DFT results

At the PW91 level, TiCoCu2 [P4mm] (remark: doubtful) shows a density of states within about 0.2 eV of the Fermi level of 0.566 states/eV per atom.
At the GGA-PBE level, BiScAl2N4 [R-3m] (remark: doubtful) shows a density of states within about 0.2 eV of the Fermi level of 0.038 states/eV per atom.
According to r²SCAN, Ta2NbCN2 [P3m1] has a density of states within about 0.2 eV of the Fermi level of 0.392 states/eV per atom, a Drude plasma energy (mean over directions) of 3.993 eV, a Drude plasma energy (in the basal plane) of 4.792 eV, a Drude plasma energy (along c) of 1.380 eV, a resistivity times mean free path, ρλ (mean over directions) of 14.10 10⁻¹⁶ Ω m² and a resistivity times mean free path, ρλ (in the basal plane) of 9.777 10⁻¹⁶ Ω m².
According to GGA-PBEsol, HfWN [P3m1] has a density of states within about 0.2 eV of the Fermi level of 0.297 states/eV per atom, a mean Fermi velocity of 6.468 10⁵ m/s, a shear modulus (Hill average) of 138.1 GPa, a Young's modulus (Hill average) of 352.4 GPa, an elastic constant C11 of 456.9 GPa and an elastic constant C12 of 122.2 GPa.
At the r²SCAN+rVV10 level, LiAuSn [P6_3/mmc] shows a density of states within about 0.2 eV of the Fermi level of 0.260 states/eV per atom.
At the GGA-PBEsol level, TiTa2Ru3 [P4/mmm] shows a density of states within about 0.2 eV of the Fermi level of 0.883 states/eV per atom, a shear modulus (Hill average) of 90.81 GPa, a Young's modulus (Hill average) of 244.1 GPa, an elastic constant C11 of 405.5 GPa, an elastic constant C12 of 168.1 GPa and an elastic constant C13 of 212.1 GPa.
At the r²SCAN level, lanthanum hexaboride [Pm-3m] (10 GPa) shows a density of states within about 0.2 eV of the Fermi level of 0.116 states/eV per atom.
According to WC, Si2N [P4_2/mnm] has a density of states within about 0.2 eV of the Fermi level of 0.270 states/eV per atom.